We ran DFT-r2SCAN on YPdAuSn (No. 216) and found that its spectral position of the reflectivity minimum is 400 nm and its reflectance R(λ_dip) is 32 %. When SrZnSbH (No. 129) is calculated with DFT-r2SCAN, the principal EFG component V_zz at the Sr site is 3.38 ×10²¹ V/m², the asymmetry parameter η of the Sr EFG tensor is 0.00, the Sr quadrupolar coupling constant C_Q (absolute value) is 24.9 MHz, the maximum strontium nuclear quadrupole resonance (NQR) frequency is 4.15 MHz, the principal EFG component V_zz at the Zn site is -1.34 ×10²¹ V/m² and the asymmetry parameter η of the Zn EFG tensor is 0.00.